1. In3Se2S2 (space group R3m, No. 160): LDA average DOS within approximately ±0.4 eV of the Fermi level 0.312 states/eV per atom
2. Ge2MnTe4 (space group R-3m): LDA average DOS within approximately ±0.4 eV of the Fermi level 0.409 states/eV per atom, degree of spin polarisation around EF 41.27 %, largest single-site spin moment (m_max) 3.958 μ_B
3. niobium tungsten molybdenum selenide (NbW2MoSe8) (space group Cm, No. 8): optB88-vdW average DOS within approximately ±0.4 eV of the Fermi level 0.293 states/eV per atom
4. intermetallic Mg3Zn8Sn (space group P3m1, No. 156), neutral missing Zn atom (site 3 of 4), 36-atom cell: GGA-PBEsol average DOS within approximately ±0.4 eV of the Fermi level 0.321 states/eV per atom